Computed values

1. underdense amorphous InGaZnO4 of density 4.75 g/cm³, Zn atom (neighbours O at 1.79, 1.82 and 2.27 Å; nearest metal Zn at 2.90 Å; 2.9 Å from the defect) at an O vacancy (charge +1; the missing O was bonded to 1 In, 1 Ga and 2 Zn; nearest metals Zn at 2.1 Å, Ga at 2.2 Å, In at 2.4 Å, Zn at 2.9 Å and Zn at 2.9 Å): LAK on r2SCAN geometries (remark: a learned potential made the glass; this form is never the stable one in HSE06) l = 0 component of the spin population in the atom's PAW augmentation sphere -0.007 electrons, np↑ − np↓ within the atomic PAW sphere 0.000 electrons, d component of the site-projected spin magnetisation (PAW sphere) 0.017 electrons
2. In-Ga-Zn oxide (amorphous, 4:1:1 metal atomic ratio), In atom (neighbours O at 2.06, 2.07, 2.12 and 2.22 Å; nearest metal Ga at 2.98 Å; 1.81 Å from the defect) with the most spin in its sphere at an O vacancy (charge +1; the missing O was bonded to 4 In; nearest metals In at 1.8 Å, In at 2.1 Å, In at 2.2 Å, In at 2.6 Å and In at 3.6 Å): r2SCAN (remark: a learned potential made the glass; this form is never the stable one in HSE06) l = 0 component of the spin population in the atom's PAW augmentation sphere 0.062 electrons, np↑ − np↓ within the atomic PAW sphere 0.057 electrons, d component of the site-projected spin magnetisation (PAW sphere) 0.010 electrons
3. non-crystalline In-Ga oxide of metal composition In:Ga = 1:5, O atom (neighbours Ga at 1.85 Å (which has 4 O), Ga at 1.92 Å (4 O), Ga at 1.95 Å (4 O); 3.16 Å from the defect) at an O vacancy (charge +1; the missing O was bonded to 1 In and 2 Ga; nearest metals Ga at 1.9 Å, In at 2.2 Å, Ga at 2.4 Å, Ga at 3.4 Å and Ga at 3.7 Å): LAK on r2SCAN geometries (remark: a learned potential made the glass; this form is never the stable one in HSE06) l = 0 component of the spin population in the atom's PAW augmentation sphere 0.005 electrons, np↑ − np↓ within the atomic PAW sphere 0.035 electrons
4. amorphous Ga2O3, O atom (neighbours Ga at 1.85 Å (which has 4 O), Ga at 1.85 Å (4 O), Ga at 2.05 Å (4 O); 2.84 Å from the defect) at an O vacancy (charge +1; the missing O was bonded to 3 Ga; nearest metals Ga at 1.8 Å, Ga at 1.9 Å, Ga at 2.6 Å, Ga at 3.1 Å and Ga at 3.5 Å): LAK on r2SCAN geometries (remark: a learned potential made the glass; this form is never the stable one in HSE06) l = 0 component of the spin population in the atom's PAW augmentation sphere 0.010 electrons, np↑ − np↓ within the atomic PAW sphere 0.053 electrons
5. non-crystalline In-Ga oxide of metal composition In:Ga = 2:1, In atom (neighbours O at 1.95, 2.03, 2.04 and 2.07 Å; nearest metal In at 3.12 Å; 4.68 Å from the defect) at an O vacancy (charge +1; the missing O was bonded to 2 In and 1 Ga; nearest metals Ga at 1.9 Å, In at 2.0 Å, In at 2.7 Å, In at 3.3 Å and In at 3.5 Å): LAK on r2SCAN geometries (remark: a learned potential made the glass; it may ionize in a larger cell; this form is never the stable one in HSE06) l = 0 component of the spin population in the atom's PAW augmentation sphere 0.002 electrons, np↑ − np↓ within the atomic PAW sphere 0.001 electrons, d component of the site-projected spin magnetisation (PAW sphere) 0.000 electrons
6. In-Ga-Zn oxide (amorphous, 2:1:3 metal atomic ratio), O atom (neighbours Zn at 1.99 Å (which has 4 O), In at 2.18 Å (5 O), In at 2.20 Å (4 O), In at 2.21 Å (6 O); 3.35 Å from the defect) at an O vacancy holding one H (charge 0; as H on metal; the missing O was bonded to 2 In and 2 Zn; nearest metals Zn at 1.9 Å, In at 2.0 Å, Zn at 2.0 Å, In at 2.5 Å and In at 3.5 Å): r2SCAN (remark: a learned potential made the glass; it may ionize in a larger cell; this form is never the stable one in HSE06) l = 0 component of the spin population in the atom's PAW augmentation sphere 0.014 electrons, np↑ − np↓ within the atomic PAW sphere 0.057 electrons
7. amorphous In-Ga oxide (In:Ga = 1:1), In atom (neighbours O at 2.06, 2.11, 2.14, 2.17 and 2.30 Å; nearest metal Ga at 2.92 Å; 2.34 Å from the defect) at an O vacancy (charge +1; the missing O was bonded to 3 In and 1 Ga; nearest metals Ga at 2.1 Å, In at 2.1 Å, In at 2.3 Å, In at 2.5 Å and Ga at 3.3 Å): HSE06 on r2SCAN geometries (remark: a learned potential made the glass; this form is never the stable one in HSE06) l = 0 component of the spin population in the atom's PAW augmentation sphere 0.012 electrons, np↑ − np↓ within the atomic PAW sphere 0.009 electrons, d component of the site-projected spin magnetisation (PAW sphere) 0.004 electrons
8. amorphous In-Ga-Zn oxide (In:Ga:Zn = 1:1:2), Ga atom (neighbours O at 1.82, 1.83, 1.85 and 1.88 Å; nearest metal Ga at 3.11 Å; 4.9 Å from the defect) at an O vacancy (charge +1; the missing O was bonded to 1 In, 1 Ga and 2 Zn; nearest metals Zn at 2.2 Å, Ga at 2.3 Å, In at 2.5 Å, Zn at 2.7 Å and Zn at 2.9 Å): r2SCAN (remark: a learned potential made the glass; this form is never the stable one in HSE06) l = 0 component of the spin population in the atom's PAW augmentation sphere 0.002 electrons, np↑ − np↓ within the atomic PAW sphere 0.002 electrons, d component of the site-projected spin magnetisation (PAW sphere) 0.001 electrons